DFT results

r²SCAN predicts that foordite (tin niobate) (ε_[100] = -1.2%, uniaxial) (remark: doubtful) has an electron effective mass of 1.66 m_e. PET-OMat-S (machine-learned potential) gives Al2NiIr2MnZr2 (space group P-4m2) a bulk modulus of 173 GPa.